Simulation summary

Q: What does r2SCAN give for SnRuSbO6 in P42nm?
A: The ΔE<sub>hull</sub> is 19 meV atom⁻¹, the cohesive energy is 4.75 eV atom⁻¹, the theoretical density is 6.99 g/cm³ and the formation energy with SOC is -1.500 eV atom⁻¹.

Task: estimate the r2SCAN result for InIrSr in #12.
Answer: imaginary part of the dielectric constant due to interband transitions at 3 eV 12 and imaginary part of the dielectric constant due to interband transitions at 5 eV 5.1

Q: What does r2SCAN give for AuO<sub>6</sub>RhTe in #163?
A: The calculated direct band gap is 0.11 eV and the calculated energy gap including spin-orbit interaction is 0.12 eV.

Q: What does r2SCAN give for UAl3 in Pm-3m?
A: The U 6d electron count per atom (filled states) is 3.5, the E<sub>F</sub>-referenced center of mass of the occupied U 6d partial DOS is -2.58 eV, the U 5f electron count per atom (filled states) is 2.9, the E<sub>F</sub>-referenced center of mass of the occupied U 5f partial DOS is -0.61 eV, the Al 3p electron count per atom (filled states) is 1.8 and the E<sub>F</sub>-referenced center of mass of the occupied Al 3p partial DOS is -2.71 eV.

Task: estimate the r2SCAN result for CaCu<sub>3</sub>O<sub>13</sub>P<sub>3</sub> in #11.
Answer: V<sub>zz</sub>(Ca) -1.59 ×10²¹ V/m², Ca quadrupolar asymmetry parameter η<sub>Q</sub> 0.95, magnitude of the Ca quadrupole coupling constant 1.57 MHz and highest nuclear quadrupole resonance frequency of calcium 0.303 MHz

Q: What does r2SCAN give for CCl<sub>6</sub>Sc<sub>4</sub> in #55?
A: The average volume per atom is 23 A^3/atom.

Q: What does r2SCAN+U give for Ni7(PO4)6 in P-1?
A: The partial DOS of Ni 3d states at E<sub>F</sub> per eV and Ni atom is 0.24, the partial DOS of P 3p states at E<sub>F</sub> per eV and P atom is 0.007 and the partial DOS of O 2p states at E<sub>F</sub> per eV and O atom is 0.31.

Q: What does r2SCAN+rVV10 give for Bi<sub>3</sub>Eu<sub>5</sub> in #193?
A: The reflectance (λ = 450 nm) is 39 %, the reflectance (λ = 550 nm) is 39 %, the reflectance (λ = 633 nm) is 36 % and the reflectance (λ = 650 nm) is 36 %.

Task: estimate the r2SCAN result for PdRh<sub>5</sub>V<sub>6</sub> in #6.
Answer: ΔE<sub>f</sub> -0.4 eV atom⁻¹

Task: estimate the r2SCAN result for PPd<sub>4</sub> in #88.
Answer: average Bader volume per Pd atom 15.7 Å^3 and average Bader volume per P atom 11.4 Å^3

Task: estimate the r2SCAN result for In<sub>5</sub>Sn in #12.
Answer: width of the photon-energy range with hyperbolic dispersion 0.00 eV and ⟨ε<sub>2</sub>^inter⟩ (800–2500 nm) 37

Q: What does r2SCAN give for BaMnH9 in P63/mmc?
A: The ΔE<sub>hull</sub> is 25 meV atom⁻¹, the cohesive energy is 2.59 eV atom⁻¹ and the theoretical density is 3.27 g/cm³.

Q: What does HSE06 give for Ag<sub>3</sub>Pd<sub>4</sub>Sb in #139?
A: The calculated energy gap including spin-orbit interaction is 0.00 eV.

Task: estimate the r2SCAN result for Nb2GeSiSb2 in P-4m2.
Answer: bulk modulus B 137 GPa

Q: What does r2SCAN+U give for CoF<sub>6</sub>Li<sub>4</sub> in #63?
A: The ΔE<sub>hull</sub> is 37 meV atom⁻¹ and the theoretical density is 3.46 g/cm³.

Q: What does r2SCAN give for Hf<sub>2</sub>MnRu in #123?
A: The V<sub>zz</sub>(Hf) is -0.92 ×10²¹ V/m², the Hf quadrupolar asymmetry parameter η<sub>Q</sub> is 0.00, the magnitude of the Hf quadrupole coupling constant is 75.3 MHz, the highest nuclear quadrupole resonance frequency of hafnium is 16.1 MHz, the V<sub>zz</sub>(Mn) is -0.20 ×10²¹ V/m² and the Mn quadrupolar asymmetry parameter η<sub>Q</sub> is 0.00.

Q: What does r2SCAN give for Cs<sub>3</sub>NaO<sub>9</sub>Os<sub>2</sub> in #194?
A: The average Bader volume per Cs atom is 31.3 Å^3, the average Bader volume per Na atom is 9.1 Å^3, the average Bader volume per Os atom is 9.6 Å^3 and the average Bader volume per O atom is 14.9 Å^3.

Task: estimate the r2SCAN result for Ba<sub>2</sub>Ga<sub>3</sub>Ni<sub>2</sub> in #12.
Answer: V<sub>zz</sub>(Ba) -23.6 ×10²¹ V/m², Ba quadrupolar asymmetry parameter η<sub>Q</sub> 0.50, magnitude of the Ba quadrupole coupling constant 135 MHz, highest nuclear quadrupole resonance frequency of barium 70.2 MHz, V<sub>zz</sub>(Ni) 2.59 ×10²¹ V/m² and Ni quadrupolar asymmetry parameter η<sub>Q</sub> 0.93

Task: estimate the r2SCAN+rVV10 result for K<sub>3</sub>PaTe<sub>6</sub>Ti<sub>2</sub> in #12.
Answer: K 3p electron count per atom (filled states) 6.0, E<sub>F</sub>-referenced center of mass of the occupied K 3p partial DOS -15.15 eV, Pa 6d electron count per atom (filled states) 2.7, Pa 5f electron count per atom (filled states) 1.8, E<sub>F</sub>-referenced center of mass of the occupied Pa 5f partial DOS -1.38 eV and Ti 3d electron count per atom (filled states) 2.8

Q: What does r2SCAN give for Zr2IrZn16 in R3m?
A: The reflectance (λ = 450 nm) is 49 %, the reflectance (λ = 550 nm) is 50 %, the reflectance (λ = 633 nm) is 54 % and the reflectance (λ = 650 nm) is 55 %.

Q: What does r2SCAN give for CsIO<sub>6</sub>Sb<sub>4</sub> in #191?
A: The bandgap (r2SCAN, SOC not included) is 2.81 eV.

Task: estimate the r2SCAN result for B<sub>4</sub>Ca<sub>5</sub>Ni<sub>15</sub> in #194.
Answer: volume-normalized absorption cross section of a small nanosphere in water (400–700 nm) 20 μm²/μm³ and volume-normalized absorption cross section of a small nanosphere in water (700–1350 nm) 5.0 μm²/μm³

Q: What does r2SCAN give for Ni<sub>3</sub>Rh<sub>3</sub>V<sub>2</sub> in #47?
A: The width of the photon-energy range with hyperbolic dispersion is 0.00 eV and the ⟨ε<sub>2</sub>^inter⟩ (800–2500 nm) is 64.

Task: estimate the r2SCAN result for K<sub>2</sub>O<sub>6</sub>TeTh in #225.
Answer: ⟨q<sub>Bader</sub>⟩(K) 0.85 e, ⟨q<sub>Bader</sub>⟩(Th) 2.78 e, ⟨q<sub>Bader</sub>⟩(Te) 3.46 e and ⟨q<sub>Bader</sub>⟩(O) -1.32 e

Task: estimate the r2SCAN result for BiLa<sub>3</sub>O<sub>4</sub>Se<sub>3</sub> in #38.
Answer: ⟨q<sub>Bader</sub>⟩(La) 2.06 e, ⟨q<sub>Bader</sub>⟩(Bi) 1.81 e, ⟨q<sub>Bader</sub>⟩(O) -1.33 e and ⟨q<sub>Bader</sub>⟩(Se) -0.88 e

Q: What does r2SCAN give for K4SrU3O12 in Im-3m?
A: The ⟨q<sub>Bader</sub>⟩(K) is 0.87 e, the ⟨q<sub>Bader</sub>⟩(Sr) is 1.64 e, the ⟨q<sub>Bader</sub>⟩(U) is 2.99 e and the ⟨q<sub>Bader</sub>⟩(O) is -1.17 e.

Q: What does r2SCAN give for Cu<sub>5</sub>Sn in #216?
A: The N(E<sub>F</sub>) including spin-orbit coupling is 0.40 per eV per atom.

In the lab, Er2S3 (P21/m) shows a band gap of 2.58 eV (monoclinic, single crystal).
Q: What does HSE06 give for D-type dierbium trisulfide (remark: 4f levels left out)?
A: The calculated direct band gap is 2.30 eV.

Q: What does r2SCAN give for Ca3Ir6P5 in Pmmn?
A: The Fermi-level density of states is 0.33 per eV per atom.

Q: What does r2SCAN give for Y6Ni20P13 in P-6?
A: The Fermi-level density of states is 0.54 per eV per atom.

Q: What does r2SCAN give for FePt<sub>3</sub>Rh<sub>12</sub> in #123?
A: The abs(m<sub>spin</sub>) on Fe (SOC) is 3.38 μB and the total spin mag. moment incl. SO coupling is 4.59 μB per formula unit.

Q: What does r2SCAN+rVV10 shifted to the HSE06 gap give for Al<sub>2</sub>SrTe<sub>4</sub> in #97?
A: The calculated excess of the optical onset over the energy gap is 0.95 eV, the direct absorption onset at α = 10 μm⁻¹ is 3.33 eV, the direct optical absorption coefficient α at λ = 589 nm is 0.00 per μm and the photovoltaic efficiency limit of a 0.5 μm film from direct optical transitions is 3.2 %.